First-principles data

Bi1.25As0.75S3 (space group Pnma), random alloy by r²SCAN+rVV10 → average Bi–S nearest-neighbor distance 2.76 Å, average As–S nearest-neighbor distance 2.54 Å
tetragonal Al2MgSiN4 (space group I-42m, tetragonal), vacancy on the Al sublattice, Δμ at the growth limit of lowest defect ΔHf by r²SCAN with HSE06 band edges → defect formation energy at the valence band maximum (q = +3) 4.89 eV, defect formation energy at the valence band maximum (q = +2) 6.19 eV, defect formation energy at the valence band maximum (q = -2) 11.73 eV, defect formation energy at the valence band maximum (q = -3) 15.13 eV
monoclinic PtPd2I6 (space group C2/m, monoclinic) by r²SCAN+rVV10 → NN Pt–I separation 2.62 Å, NN Pd–I separation 2.63 Å
tetragonal ZrO2 (space group P42/nmc, tetragonal), V_{O}-mediated F_{O} diffusion, tetragonal, singly positive by HSE06 (remark: At the highest saddle the closed shell isn't the lowest electronic state) → Em in the (0 0 1) plane 1.90 eV, max. ETS over solute jumps 1.97 eV
rhombohedral Ba3AlB3O9 (space group R-3, rhombohedral), interstitial H, Δμ at the growth limit of lowest defect ΔHf by r²SCAN with HSE06 band edges → defect formation energy at the valence band maximum (q = +1) -1.36 eV, defect formation energy at the valence band maximum (q = -1) 5.55 eV
Sr3Al2As4 (space group C2/c), (110) surface, ending in AlAs over Sr by r²SCAN+rVV10 → direction-averaged surface stress (tensile positive) 0.9 N/m
Ba3Ta2VO9 (space group P-3m1), (01-11) surface, ending in Ba3O3 over Ta2VO6, from the bulk band edges by r²SCAN+U (remark: The ionisation energy lies outside the usual range, so it may be wrong) → ionisation energy 1.3 eV
4H-SiC, Sc–Ti defect pair (Sc_{Si}–Ti_{Si}) by HSE06 → total magnetization for charge state q = 0 1 Bohr magnetons, total magnetization for charge state q = -1 0 Bohr magnetons
bixbyite In2O3 (space group Ia-3, cubic), C–Zr defect pair (C_{O}–Zr_{In}) by HSE06 (remark: C_O–Zr_In(+2) has rearranged away from the named sites) → metastable (3+/2+) charge transition level above the VBM 1.90 eV, metastable (3+/2+) charge transition level below the CBM 0.70 eV, metastable (2+/+) charge transition level above the VBM 2.52 eV, metastable (2+/+) charge transition level below the CBM 0.08 eV
cubic InAs (space group F-43m, cubic), interstitial H by r²SCAN+rVV10 with HSE06 band edges → (+/0) charge transition level above the VBM 0.42 eV, (+/0) charge transition level below the CBM 0.00 eV
Bi4In2S9 (space group P-3c1), Bi vacancy, site 4d at 1/3 2/3 0.02, in the growth that favours it most by r²SCAN+rVV10 with HSE06 band edges (remark: further charges may be stable) → formation energy with the Fermi level at midgap 0.46 eV
BaIn2Se4 (space group Fddd), (001) surface, ending in half a plane of Ba over Se, from the bulk band edges by HSE06 → electron affinity 2.1 eV
α-Cu2P2O7, (10-1) facet, O termination above O (out of CuO), O (out of PO), P (out of PO), Cu (out of CuO) and O, from the bulk band edges by HSE06 → electron affinity 5.1 eV
Na2BaMg(PO4)2 (space group P-3), (01-12) surface, ending in O over NaO, from the bulk band edges by r2SCAN → ionisation energy 7.0 eV
Mg0.636Zn0.364Te (space group P63mc, hexagonal), random alloy by r²SCAN+rVV10 → average Mg–Te nearest-neighbor distance 2.78 Å, average Zn–Te nearest-neighbor distance 2.66 Å
triclinic Al2Fe3Si3 (space group P-1, triclinic), (10-1) facet, FeAl termination above Si by r2SCAN → vacuum work function 4.4 eV
beta-Si3N4 (space group P63/m, hexagonal), Al–Ge defect pair (Al_{Si}–Ge_{Si}) by HSE06 → (0/-) charge transition level above the VBM 0.59 eV, (0/-) charge transition level below the CBM 5.19 eV
IrSbP (space group P21/c), S on P's site by r²SCAN with HSE06 band edges (remark: further charges may be stable) → (+/-) charge transition level above the VBM 1.03 eV, (+/-) charge transition level below the CBM 0.43 eV
LaV0.75Cr0.25O3 (space group Pnma, orthorhombic), random alloy by r²SCAN+U → mean absolute spin magnetic moment within Cr atomic spheres 2.39 Bohr magnetons, mean absolute spin magnetic moment within V atomic spheres 1.49 Bohr magnetons
orthorhombic Bi2O6Se (space group Ccce, orthorhombic), C-for-O substitution, Wyckoff position 16i (0.16, 0.18, 0.41), chemical potentials set by the decomposition products by r²SCAN with HSE06 band edges (remark: further charges may be stable) → defect formation energy at the valence band maximum (q = +2) 3.44 eV, defect formation energy at the valence band maximum (q = +1) 5.07 eV, defect formation energy at the valence band maximum (q = 0) 7.13 eV
cubic Ir3Si7 (space group Im-3m, cubic), (211) facet, half a plane of Si termination above 2 Si, from the bulk band edges by HSE06 → electron affinity 4.0 eV
tetragonal Ag2SrF8 (space group I422, tetragonal), Ag and Sr on each other's sites, charge: 0 by r2SCAN → energy cost of swapping two nearby atoms 2.97 eV
trigonal Ba3Si6O9N4 (space group P3, trigonal), neutral vacancy on the Si sublattice, Wyckoff position 3d at (0.04, 0.79, 0.48), in the Si-rich limit by r2SCAN → defect formation energy (no ionic relaxation) 14.03 eV, change in net magnetic moment 2 Bohr magnetons
tetragonal ZnCdMg2Se4 (space group I-42m, tetragonal), N-for-Se substitution, Δμ at the growth limit of lowest defect ΔHf by r²SCAN+rVV10 with HSE06 band edges → defect formation energy at the valence band maximum (q = +2) 2.88 eV, defect formation energy at the valence band maximum (q = +1) 2.77 eV, defect formation energy at the valence band maximum (q = 0) 3.04 eV, defect formation energy at the valence band maximum (q = -1) 3.58 eV
rock-salt HfN (space group Fm-3m), neutral N vacancy, N-rich by r2SCAN → defect formation energy (no ionic relaxation) 3.55 eV
monoclinic ScCu2O4 (space group C2/c, monoclinic), (11-1) facet, O termination above ScO, from the bulk band edges by HSE06 → ionisation energy 6.8 eV
orthorhombic SnMgN2, self-trapped hole by r2SCAN (remark: no self-trapped carrier was found) → self-trapping energy 0.00 eV
AuCu3-type Pt3Y, (110) facet, half a plane of Pt termination above YPt by r2SCAN → γ_surf 1.9 J/m2
wurtzite GaN (space group P63mc), Cr on Ga's site by HSE06 → ZPL position for hole capture by a center of charge 0 2.07 eV, lattice relaxation energy for hole capture by the 0 charge state 0.72 eV, avg. phonon energy (h⁺ capture at q = 0) 76 meV, lower limit of the Huang-Rhys parameter for hole capture at q = 0 9.5, classical energy barrier for hole capture by multiphonon emission at charge 0 0.63 eV, PL peak position for radiative hole capture by the 0 charge state 1.35 eV
β′-MoO3 (space group P21/c), (001) surface, ending in half a plane of O over Mo2O3, O, O, Mo2O3 and 4 O by r2SCAN → position of filled surface states above the valence band edge 0.17 eV, depth of empty surface states below the conduction band minimum 0.25 eV, direction-averaged surface stress (tensile positive) 0.7 N/m
monoclinic Bi2O2Se (space group C2/c, monoclinic), antisite Bi on the Se sublattice by HSE06 (remark: further charges may be stable) → (3+/+) charge transition level above the VBM 1.22 eV, (3+/+) charge transition level below the CBM 0.39 eV, (+/-) charge transition level above the VBM 1.27 eV, (+/-) charge transition level below the CBM 0.34 eV
orthorhombic BeZnTe2 (space group Pmn21, orthorhombic), vacancy on the Zn sublattice by HSE06 (remark: further charges may be stable) → (-/2-) charge transition level above the VBM 0.55 eV, (-/2-) charge transition level below the CBM 2.02 eV